Calculations on a surface Al atom (bonded to 4 O and 2 F; 2.7 Å below the surface's top heavy atom) of amorphous Al2O3 with a surface fluorine density of 7.2 nm⁻² with PBEsol ΔSCF on r2SCAN+rVV10 geometries (remark: its lab check passed, but had no case like this; one small patch, and a learned potential made the glass; the surface is metastable, as it has a lower form) yield an Al 2p3/2 chemical shift referenced to the substrate's own Al 2p3/2 line of 0.71 eV.

With r2SCAN ΔSCF on r2SCAN+rVV10 geometries, we obtain for an Al atom (bonded to 3 Br) of gaseous aluminium tribromide (AlBr3) (isolated molecule) (remark: its lab check passed, but lacked some of these elements) a XPS chemical shift of Al 2p3/2 vs. Al bonded to 3 Cl in AlCl3(g) of -0.36 eV, an initial-state contribution to the Al 2p3/2 core-level shift relative to Al bonded to 3 Cl in gas-phase AlCl3 of 0.09 eV and a screening contribution to the Al 2p3/2 binding energy shift with respect to Al bound to 3 Cl atoms in gaseous AlCl3 of -0.45 eV.

Calculations on an Al atom (bonded to O and 2 C, and to O of the surface) of intact adsorbed AlMe2(OiPr) on α-quartz SiO2(0001) surface at a geminal hydroxyl coverage of 9.7 nm⁻² (surface coverage 0.70 nm⁻²) with PBEsol ΔSCF on r2SCAN+rVV10 geometries (remark: not checked against measurements) yield a ΔBE(Al 2p3/2) vs. Al bonded to O and 2 C in AlMe2(OiPr) gas of -0.95 eV.

With PBEsol ΔSCF on r2SCAN+rVV10 geometries, we obtain for a surface Al atom (bonded to 6 Ru and 3 Al, and to S of the adsorbate; level with the adsorbate-free surface's top heavy atom) beside reacted COS (split into CO (on Ru) and S (on Al and Ru)) on bare, unpassivated (110) RuAl (surface coverage 1.00 nm⁻²) (remark: its lab check passed, but had no case like this; other products may be lower) an Al 2p3/2 chemical shift referenced to the substrate's own Al 2p3/2 line of 0.68 eV.

With r2SCAN ΔSCF on r2SCAN+rVV10 geometries, we obtain for a surface Al atom (bonded to 6 Ni and 2 Al, and to O of the adsorbate; 0.2 Å above the adsorbate-free surface's top heavy atom) beside reacted MoOCl4 (split into Cl3MoO (on Al and Ni) and Cl (on Al and Ni)) on bare NiAl(110) (coverage 1.08 per nm²) (remark: its lab check passed, but had no case like this; other products may be lower) an Al 2p3/2 chemical shift referenced to the substrate's own Al 2p3/2 line of 0.52 eV, an initial-state part of BE(Al 2p3/2) − BE(substrate Al 2p3/2) of 0.55 eV and an Al 2p3/2 XPS shift due to final-state effects, measured from the substrate's own peak of -0.03 eV.

With HSE06 ΔSCF on r2SCAN+rVV10 geometries, we obtain for an Al atom (bonded to 2 C and Cl, and to O of the surface) of intact adsorbed AlMe2Cl on dimerized Si(100) (2×1) fully covered by OH/H pairs, one per dimer, with the OH groups in line along one side of the row (surface coverage 0.85 nm⁻²) (remark: not checked against measurements) an Al 2p3/2 CLS (reference: Al bonded to 2 C and Cl in AlMe2Cl gas) of -2.64 eV.

Calculations on a surface Al atom (bonded to 3 N, and to N of the adsorbate; level with the adsorbate-free surface's top heavy atom) beside intact adsorbed pyridine on bare, unpassivated (10-10) AlN (surface coverage 1.08 nm⁻²) with r2SCAN ΔSCF on r2SCAN+rVV10 geometries (remark: its lab check passed, but had no case like this) yield an Al 2p3/2 chemical shift referenced to the substrate's own Al 2p3/2 line of 0.42 eV, an initial-state part of BE(Al 2p3/2) − BE(substrate Al 2p3/2) of 0.30 eV and an Al 2p3/2 XPS shift due to final-state effects, measured from the substrate's own peak of 0.12 eV.

With PBEsol ΔSCF on r2SCAN+rVV10 geometries, we obtain for an Al atom (bonded to 3 C, and to 3 Ru of the surface) of intact adsorbed AlEt3 on pristine Ru(0001) (surface coverage 0.99 nm⁻²) (remark: not checked against measurements; partly dissociated, with a bond stretched by over 18%) a core-level Al 2p3/2 binding-energy shift (relative to Al bonded to 3 C in gaseous AlEt3, after adding the adsorbate-free surface's work function) of -1.04 eV.

Calculations on an Al atom (in C4H10AlO; bonded to O and C, and to 3 N of the surface) of the adsorbed product of the step N-H* + AlMe2(OiPr) → N-AlMe(OiPr)* + CH4 on β-Si3N4(0001) with 6.0 NH2 and 6.0 NH per nm² (coverage 0.67 per nm²) with r2SCAN ΔSCF on r2SCAN+rVV10 geometries (remark: not checked against measurements; the product may have lower forms) yield a ΔBE(Al 2p3/2) vs. Al bonded to O and 2 C in AlMe2(OiPr) gas of -2.18 eV, an initial-state part of the Al 2p3/2 shift (relative to Al bonded to O and 2 C in gaseous AlMe2(OiPr)) of -0.76 eV and a final-state (screening) part of the Al 2p3/2 shift (relative to Al bonded to O and 2 C in gaseous AlMe2(OiPr)) of -1.42 eV.

With PBEsol ΔSCF on r2SCAN+rVV10 geometries, we obtain for an Al atom (in CH3Al; bonded to C, and to 3 Ir of the surface) of reacted AlHMe2 (split into CH3Al (on Ir), H (on Ir) and CH3 (on Ir)) on pristine Ir(111) (surface coverage 0.98 nm⁻²) (remark: not checked against measurements; other products may be lower) a core-level Al 2p3/2 binding-energy shift (relative to Al bonded to H and 2 C in gaseous AlHMe2, after adding the adsorbate-free surface's work function) of -1.74 eV.